First-principles data

Hg2SeTe (P3m1, trigonal), +2% uniaxial deformation along [11-20] / DFT (PBEsol) / frequency of the lowest Γ-point optical mode (negative values denote imaginary frequencies): 17.82 cm-1
Au3Cu3Bi2 (Amm2, orthorhombic) / PET-OMAD-S (machine-learned potential) / arithmetic mean of the Voigt and Reuss shear moduli: 14.57 GPa / aggregate Young's modulus Y (VRH): 41.76 GPa
CoCd2TeO6 (Fm-3m) / PET-OMat-S (machine-learned potential) / atomic volume: 12.3 Å³/atom
GaAlN2 (P3m1, trigonal), ordering with P3m1 symmetry, 12% of pairs unlike / PET-OMAD-S (machine-learned potential) / atomic volume: 10.9 Å³/atom